Simulation summary

r2SCAN with HSE06 band edges run on InP(110) covered by LaSe (remark: this method failed its lab check) finished: electron injection barrier = 0.29 eV, hole injection barrier = 1.04 eV
r2SCAN+rVV10 run on AuSn4(010)/CoF2(110) junction finished: shortest film–substrate distance = 2.55 Å, interfacial dipole = -0.75 eV
r2SCAN with HSE06 band edges run on Ga2AsSb(110) covered by NbB (remark: this method failed its lab check) finished: electron injection barrier = 0.06 eV, hole injection barrier = 0.36 eV
a dielectric-dependent hybrid+SOC run on SrSn0.5Ti0.5O3/KTa0.75Nb0.25O3 on SrSn0.5Ti0.5O3(001) (remark: this method failed a lab check: barrier for electrons) finished: conduction-band edge of KTa0.75Nb0.25O3 above that of SrSn0.5Ti0.5O3 = -1.515 eV
r2SCAN with HSE06 band edges run on Cd2SeTe(110) covered by V3Ir (remark: this method failed its lab check) finished: electron injection barrier = -0.29 eV, hole injection barrier = 1.39 eV
r2SCAN+rVV10 with HSE06 band edges run on BaTiF6(11-20)/LiBr(110) heterojunction finished: valence-band edge of BaTiF6 above that of LiBr = -4.05 eV, conduction-band edge of BaTiF6 above that of LiBr = -3.54 eV
DFT-r2SCAN run on ZnTe(110) covered by MoPt2Si3 finished: γ_int = 1.11 J/m²
r2SCAN+rVV10 run on AgIO3 bilayer finished: W_sep = 0.708 J/m², interlayer sliding stiffness = 45.8 GPa/nm, interlayer distance between facing atomic planes = 2.491 Å